When a Ga atom (bonded to 4 O; 3.61 Å from the defect) at an O vacancy holding one H (charge -1; as H on metal; the missing O was bonded to 3 In and 1 Ga; nearest metals In at 1.6 Å, In at 1.8 Å, In at 2.2 Å, Zn at 3.5 Å and Ga at 3.6 Å) in am-InGaZnO<sub>4</sub> is calculated with LAK on r2SCAN geometries (remark: such values missed their lab check; a learned potential made the glass; metals trap two of the electrons, and in HSE06 such forms are almost never as stable as charge +1), the quadrupole coupling C_Q of ⁷¹Ga is -12.1 MHz.